Computed values

Within r2SCAN+rVV10, WSe$_2$ (5 ML, layer sequence AbA CaC AbA CaC AbA) (stacking sequence read from the bottom up, capital letters denote anions) (remark: not checked against measurements) is found to have an atom-averaged electrostatic potential of layer 2 minus that of layer 1 (counting from the bottom) of 53.6 mV, a net electron transfer from layer 1 to the overlying layer 2 of -1.51 ×10¹² cm⁻², an atom-averaged electrostatic potential of layer 3 minus that of layer 2 (counting from the bottom) of -46.2 mV, a net electron transfer from layer 2 to the overlying layer 3 of 1.48 ×10¹² cm⁻², an atom-averaged electrostatic potential of layer 4 minus that of layer 3 (counting from the bottom) of 46.2 mV and a net electron transfer from layer 3 to the overlying layer 4 of -1.48 ×10¹² cm⁻². Within rev-vdW-DF2 with spin-orbit coupling, a 5-layer stack of BN in Ab Ba Ac Ba Ab stacking (stacking sequence read from the bottom up, capital letters denote anions) (remark: not checked against measurements) is found to have an atom-averaged electrostatic potential of layer 2 minus that of layer 1 (counting from the bottom) of 30.8 mV, an atom-averaged electrostatic potential of layer 3 minus that of layer 2 (counting from the bottom) of 134.0 mV, an atom-averaged electrostatic potential of layer 4 minus that of layer 3 (counting from the bottom) of -134.0 mV and an atom-averaged electrostatic potential of layer 5 minus that of layer 4 (counting from the bottom) of -30.8 mV. Within HSE06 on r2SCAN+rVV10 geometries, a 5-layer stack of WS2 in AbA BcB CbC AcA CbC stacking (stacking sequence read from the bottom up, capital letters denote anions) (remark: not checked against measurements) is found to have an atom-averaged electrostatic potential of layer 2 minus that of layer 1 (counting from the bottom) of -42.0 mV, an atom-averaged electrostatic potential of layer 3 minus that of layer 2 (counting from the bottom) of 0.2 mV, an atom-averaged electrostatic potential of layer 4 minus that of layer 3 (counting from the bottom) of 49.2 mV and an atom-averaged electrostatic potential of layer 5 minus that of layer 4 (counting from the bottom) of -54.3 mV. a 5-layer stack of MoS2 in AbA BcB AbA BcB CbC stacking (stacking sequence read from the bottom up, capital letters denote anions) was studied in HSE06 on r2SCAN+rVV10 geometries (remark: not checked against measurements), where its atom-averaged electrostatic potential of layer 2 minus that of layer 1 (counting from the bottom) equals -42.4 mV, its atom-averaged electrostatic potential of layer 3 minus that of layer 2 (counting from the bottom) equals 50.2 mV, its atom-averaged electrostatic potential of layer 4 minus that of layer 3 (counting from the bottom) equals -51.4 mV and its atom-averaged electrostatic potential of layer 5 minus that of layer 4 (counting from the bottom) equals -7.5 mV.